the reaction Rh(cod)(Cp)* + O* → Rh(cod)* + cyclo[CH(O)CHCHCHCH]* on Rh(100) (cod: 1,5-cyclooctadiene) was studied in rev-vdW-DF2 (remark: this method missed its lab check; the path may rise further; the barrier may be too low, as DFT didn't follow the whole path; only an estimate, as no saddle converged), where its Ea relative to separately adsorbed reactants equals 0.60 eV.
Within r2SCAN ΔSCF on r2SCAN+rVV10 geometries, a C atom (in C8H19N2OW; bonded to 3 H and C; one of 6 alike) of the adsorbed product of the step O-W(NtBu)2(NMe2)* + H2O → O-W(NtBu)2(OH)* + HNMe2 (earlier: W(NtBu)2(NMe2)2 binds at O-H and loses NMe2 as HNMe2) on hydroxylated (-111) surface of monoclinic HfO2 with 2.3 terminal and 2.3 bridging OH groups per nm² (adsorbed at a surface density of 0.76 × 10¹⁴ per cm²) (remark: not checked against measurements; the product may have lower forms) is found to have a core-level C 1s binding-energy shift (relative to C bonded to 3 H and C in gaseous W(NtBu)2(NMe2)2) of -0.06 eV, an initial-state part of the C 1s shift (relative to C bonded to 3 H and C in gaseous W(NtBu)2(NMe2)2) of 0.75 eV and a final-state (screening) part of the C 1s shift (relative to C bonded to 3 H and C in gaseous W(NtBu)2(NMe2)2) of -0.81 eV.